Simulation summary

We ran r²SCAN+rVV10 on LiGaI₄ [P2₁/c, #14] and found that its average Bader charge of Li is 0.91 e, its average Bader charge of Ga is 1.05 e and its average Bader charge of I is -0.49 e.